First-principles data

Crystal  Space group  Case  Method  Remark  ⁶⁹Ga isotropic hyperfine coupling [MHz]  Axial hyperfine coupling constant b of ⁶⁹Ga (with A∥ = a + 2b) [MHz]
wurtzite gallium nitride  P6_3mc, no. 186  Mn replacing Ga adjacent to a Li interstitial, charge 0, spin 5/2, about Cs symmetry, nucleus: Ga with 4 N at 1.90 to 1.96 Å, 3.09 Å from the atom with the most spin, mean of 2 alike  r2SCAN on HSE06 geometries  the isotropic part lacks core polarization; in a test radical the isotropic part was over 25% off the all-electron value  12.6  0.73
monoclinic gallium(III) oxide  -  K replacing Ga, charge -1, spin 1/2, on the Ga site with 6 O at a mean 2.00 Å, about C1 symmetry, nucleus: Ga with 6 O at 1.93 to 2.08 Å, 3.26 Å from the atom with the most spin  r2SCAN on HSE06 geometries  this charge is never the stable one; the isotropic part lacks core polarization; in a test radical the isotropic part was over 25% off the all-electron value  -17.1  0.38
zinc-blende gallium phosphide  F-43m, no. 216  Si replacing Ga adjacent to a Ga-site vacancy, charge -1, spin 1/2, about C1 symmetry, nucleus: Ga with 4 P at 2.35 to 2.38 Å, 2.35 Å from the atom with the most spin  DD-PBE0 on HSE06 geometries  the isotropic part lacks core polarization  -38.0  2.46
zinc-blende gallium arsenide  F-43m, no. 216  As-on-Ga antisite defect adjacent to a Ga-site vacancy, charge 0, spin 1/2, about C1 symmetry, nucleus: Ga with 4 As at 2.43 to 2.52 Å, 2.43 Å from the atom with the most spin  PBEsol on HSE06 geometries  probably depends on the cell's size; the isotropic part lacks core polarization  -15.0  3.76
IGZO  P2/m, no. 10  N interstitial, Ga and Zn ordered in rows, charge 0, spin 1/2, about Cs symmetry, nucleus: Ga with 1 N at 1.91 Å and 4 O at 1.93 to 1.94 Å, 1.91 Å from the atom with the most spin  DD-PBE0 on HSE06 geometries  the isotropic part lacks core polarization  -114  2.37